First-principles data

amorphous HfO2 with 6.7 OH/nm², reaction O-H* + Hf(NEtMe)4 → O-Hf(NEtMe)3* + HNEtMe (Hf(NEtMe)4 = tetrakis(ethylmethylamido)hafnium) at a full inhibitor layer of (dimethylamino)trimethylsilane (bound by SiMe3(NMe2) + H* → SiC3H9* + C2H7N; 2.5 per nm²), 1.19 nm² surface unit cell | ωB97M-V//r2SCAN+rVV10 (remark: not checked against measurements; a surface atom is drawn up, over an unknown barrier; one patch of a glass that a learned potential made; other bonds change too) | ΔE, separated reactants → separated products 0.59 eV
quartz (SiO2) (space group P3221), H in an interstitial position complexed with substitutional Al on the Si site (H(i)–Al(Si)), charge -1, spin 1/2, about C1 symmetry, nucleus: O with 2 Si at 1.61 to 1.62 Å, 2.45 Å from the atom with the most spin | PBEsol on HSE06 geometries (remark: this charge is never the stable one) | isotropic ¹⁷O HFCC -12.3 MHz | anisotropic ¹⁷O hyperfine coupling constant b (A∥ = a + 2b) -3.68 MHz | ¹⁷O NQCC -5.12 MHz | Voronoi spin population of the atom 0.022 electrons
the gas-phase ion-pair formation e⁻ + nPr → C2H4⁺ + CH3⁻ + e⁻, parent molecule: propyl radical | ωB97M-V//ωB97X-D3(BJ) (remark: not checked against measurements) | 0 K thermochemical threshold energy 11.20 eV
single Ru adatom on a pseudomorphic Mo monolayer on Ru(0001) | transition-state theory on r2SCAN+rVV10 (remark: not checked against measurements; the added element's arrangement is assumed) | jump rate per path along the easiest diffusion direction at 25 °C 180000 s⁻¹ | jump rate per path along the easiest diffusion direction at 100 °C 5e+06 s⁻¹ | jump rate per path along the easiest diffusion direction at 250 °C 2.2e+08 s⁻¹ | jump rate per path along the easiest diffusion direction at 400 °C 1.8e+09 s⁻¹
gas-phase dissociation MoCl3(NEtMe) → MoCl3 + NEtMe | B2GP-PLYP-D3(BJ)//ωB97X-D3(BJ) (remark: not checked against measurements) | bond dissociation energy at 0 K 3.13 eV
bare TiN(100), reaction [C2H6N]* + Ru(EtCp)2 → EtCp* + [C2H6N]Ru(EtCp) (Ru(EtCp)2 = bis(ethylcyclopentadienyl)ruthenium) at a full inhibitor layer of bis(dimethylamino)dimethylsilane (bound by SiMe2(NMe2)2 → SiC4H12N* + C2H6N*; 1.1 per nm²), less one molecule per cell,, 1.78 nm² cell, gas at 10 Pa | transition-state theory on optB88-vdW//r2SCAN+rVV10 (remark: not checked against measurements; from a constrained structure, not a true saddle; with estimated vibrations) | log10 of the rate constant from the adsorbed state in s⁻¹ at 250 °C -11.8
bare a-InGaZnO4 surface, C atom (bonded to 3 H and Ga, and to Zn of the surface) of intact adsorbed GaMe3, adsorbate coverage of 0.86 per nm² | HSE06 ΔSCF on r2SCAN+rVV10 geometries (remark: its lab check passed, but had no case like this; one small patch, and a learned potential made the glass; at best metastable, as a reacted form is lower) | C 1s core-electron binding energy (CEBE) from the adsorbate-free substrate's vacuum level on a scale anchored to one measured line 289.61 eV
bare Mo(110), surface Mo atom (bonded to 10 Mo, and to 2 C of the adsorbate; 0.1 Å above the adsorbate-free surface's top heavy atom) beside the adsorbed product of the step aniline → NHPh* + H* (aniline dissociates at a bond to H), coverage 0.89 per nm² | r2SCAN on r2SCAN+rVV10 geometries (remark: the product may have lower forms) | atoms-in-molecules (AIM) charge on Mo in the ground state 0.28 e | Bader atomic charge q(Mo) in the core-hole final state, hole charge counted -0.18 e
3C-SiC (space group F-43m), substitutional Zn on the C site (Zn(C)) | DFT-r2SCAN | Q_Bader(Zn), q = +4 0.22 e | Q_Bader(Zn), q = +3 -0.26 e
amorphous indium-gallium oxide (1:1 In:Ga), O atom (bonded to 1 In and 2 Ga; 3.21 Å from the defect) at an O vacancy (charge +2; the missing O was bonded to 2 In and 1 Ga; nearest metals In at 2.1 Å, In at 2.7 Å, Ga at 3.0 Å, Ga at 3.1 Å and Ga at 3.2 Å) | DFT-r2SCAN (remark: not checked against measurements; a learned potential made the glass; includes a lasting rearrangement of the glass; without the cell's charged background, about 0.2 eV higher per unit of positive charge; with the core hole its sign may differ) | initial-state ΔBE(O 1s) vs. the O mean in the defect-free film -0.30 eV | initial-state chemical shift of the O 1s XPS binding energy from the same atom's defect-free value 0.06 eV
Si(111) capped by a monolayer of H, one on each topmost Si, etch step (*Si)2SiCl2 + HCl(g) → (*Si)SiCl3 + *SiH (HCl breaking the Si-Si back bond; once the site has reacted with 1 HCl), surface unit cell of 1.15 nm² | r2SCAN+rVV10 | silicon-chlorine distance in the transition-state geometry, for the bond that forms 2.87 Å | silicon-hydrogen distance in the transition-state geometry, for the bond that forms 1.82 Å | r(Cl-H) at the TS, bond broken 1.79 Å | Si-Si distance at the transition state, a bond that the reaction breaks 2.80 Å | lower limit of the imaginary vibrational frequency at the transition state 733 cm^-1
otherwise clean Si(001)-2×1 with one Ge atom in the nearest like top site not bonded to the site, reaction SiH2Cl* → SiH2* + Cl* (decomposition of an adsorbed fragment; the group's Cl moves to a surface Si atom that is three or more bonds from its site, and its Si atom bonds to a surface Si atom that is two bonds from its site) at the two atoms of one dimer (Si-SiH2Cl and Si-Cl), surface cell area 2.36 nm² | transition-state theory on HSE06-D3(BJ)//r2SCAN+rVV10 (remark: r2SCAN+rVV10 missed its lab check on barriers; the path was followed in a higher electronic state) | lg(k/s⁻¹) at 400 °C 6.4 | lg(k/s⁻¹) at 600 °C 7.7 | lg(k/s⁻¹) at 800 °C 8.5 | lg(k/s⁻¹) at 1000 °C 9.1
AlMe2Cl adsorbed on bare anatase TiO2(001), coverage 0.78 per nm², reacted: split into AlCH3Cl (on O and Ti) and CH3 (on Ti), 1 Al-C bond opened | rev-vdW-DF2//r2SCAN+rVV10 (remark: not checked against measurements; the real surface's reconstruction is left out; counts from the monomer, though the vapour can be largely dimers; other products may be lower) | reaction energy for chemisorption from the gas, with reaction at the surface (negative = exothermic) -3.54 eV
Mo5Si3 as a non-crystalline solid, liquid-quenched | r2SCAN on PBEsol geometries (remark: a learned potential made the glass) | Mo share of the Fermi-level PDOS (approx.) 96 % | Si share of the Fermi-level PDOS (approx.) 4 %
polar Pca2_1 Hf0.5Zr0.5O2(111) slab between the (0001) faces of two ruthenium electrodes shorted together, 6 cation planes thick, ordered alloy, hcp Ru strained to fit the film, abrupt single-domain model, polarization counted from cubic fluorite, with 1/2 O removed and 1/2 F added for each outermost cation at its top interface, polarized toward the top interface | PBEsol on r2SCAN+rVV10 geometries (remark: the same calculation in HSE06 missed its lab check) | Schottky barrier for electrons Φ_Bn (P away from the contact) 1.52 eV | E_C − E_F at the interface that the polarisation points towards 1.61 eV | φ_Bp at the interface where P points from the electrode into the film 2.47 eV | p-type SBH (polarization into the interface) 2.38 eV
single Pb atom on unsupported 1H-phase TaS2 monolayer with one Ta atom removed | r2SCAN+rVV10 on rev-vdW-DF2 geometries (remark: this method missed its lab check; noisy, as this method makes the sheet falsely magnetic) | E_sheet + E_free atom − E_sheet+atom at the most stable site 4.68 eV | saddle-point energy for permeation relative to the free atom -3.73 eV | ΔE at the most stable site, relative to an adatom on the defect-free sheet -1.28 eV | relative energy of the pass-through transition state (zero: adatom on pristine sheet) -0.32 eV